Simulation summary

Calculations on tetragonal Ca4In2O (I4_1/amd) with OFR2 yield a density of states within about 0.4 eV of the Fermi level of 0.327 states/eV per atom.
With PBEsol, we obtain for P substituting for O (P_O) in A-site-ordered perovskite LaRu4Cu3O12 (1 in 24) a density of states within about 0.4 eV of the Fermi level of 0.713 states/eV per atom.